Q: What does r2SCAN meta-GGA give for Sc2CuAl3 (space group No. 25)?
A: The CIELAB lightness L* is 75, the a* value is 4, the b* value is 6 and the C* is 7.

Q: What does r2SCAN meta-GGA give for SrAu2Si2 (space group No. 139)?
A: The CIELAB lightness L* is 72, the a* value is 3, the b* value is -5 and the C* is 6.

Q: What does r²SCAN+rVV10 give for InTeS2 (space group No. 166)?
A: The CIELAB lightness L* is 62, the a* value is 13, the b* value is 11 and the C* is 17.

Task: estimate the r2SCAN meta-GGA result for HfTi2TaN4 (space group No. 10).
Answer: CIELAB lightness L* 93, a* value -2, b* value 16 and C* 16

Q: What does r2SCAN meta-GGA give for SrNiPdGa (space group No. 160)?
A: The CIELAB lightness L* is 79, the a* value is 1, the b* value is 3 and the C* is 3.

Task: estimate the r2SCAN meta-GGA result for Sc3Pd (space group No. 71).
Answer: CIELAB lightness L* 77, a* value -1, b* value 7 and C* 7

Q: What does r2SCAN meta-GGA give for MgAg4Zn8 (space group No. 25)?
A: The CIELAB lightness L* is 84, the a* value is 6, the b* value is -3 and the C* is 6.

Task: estimate the r2SCAN meta-GGA result for Sc5BeAl4 (space group No. 123).
Answer: CIELAB lightness L* 80, a* value -1, b* value 2 and C* 2

Task: estimate the r2SCAN meta-GGA result for Ti2Ni2Cu3 (space group C2/m).
Answer: CIELAB lightness L* 79, a* value -1, b* value -1 and C* 2

Task: estimate the r2SCAN meta-GGA result for Ca3Pd4Al7 (space group No. 12).
Answer: CIELAB lightness L* 85, a* value -1, b* value 4 and C* 4

Task: estimate the r2SCAN meta-GGA result for La3CoZn (space group No. 12).
Answer: CIELAB lightness L* 82, a* value -2, b* value 1 and C* 2

Task: estimate the r2SCAN meta-GGA result for Sr2Cu3Au (space group Fmmm).
Answer: CIELAB lightness L* 76, a* value 1, b* value 0.00 and C* 2

Task: estimate the r2SCAN meta-GGA result for YTiP2 (space group R-3m).
Answer: CIELAB lightness L* 69, a* value 1, b* value -3 and C* 3

Q: What does r2SCAN meta-GGA give for Zr2Ti5Co2Rh (space group No. 127)?
A: The CIELAB lightness L* is 80, the a* value is 0.00, the b* value is 2 and the C* is 2.

Task: estimate the r2SCAN meta-GGA result for NaIr4P12 (space group No. 204).
Answer: CIELAB lightness L* 66, a* value 0.00, b* value -6 and C* 6

Q: What does r2SCAN meta-GGA give for Sr2Pt4AuSb3 (space group No. 115)?
A: The CIELAB lightness L* is 78, the a* value is -4, the b* value is 4 and the C* is 6.